We ran r²SCAN on SrCaAl4O8 [Imm2, No. 44] and found that its volume per atom is 12.7 Å³ per atom.
When CrAs2O7 [C2] is calculated with r²SCAN, the volume per atom is 11.9 Å³ per atom.
When ZrMoP [P-62m] is calculated with r²SCAN, the volume per atom is 16.0 Å³ per atom.
We ran r²SCAN on SrCaRe2O6 [Pmn21] and found that its volume per atom is 12.1 Å³ per atom.
When Li2AuCl [R-3m, No. 166] is calculated with r²SCAN, the volume per atom is 17.6 Å³ per atom.
We ran r²SCAN on GdPd4 [I4/m, No. 87] and found that its volume per atom is 17.1 Å³ per atom.
When K2PtSb2 [Cmcm, No. 63] is calculated with r2SCAN+rVV10, the volume per atom is 31.9 Å³ per atom.
We ran HSEsol on MgAl2Se4 [I-4, No. 82] and found that its volume per atom is 25.1 Å³ per atom.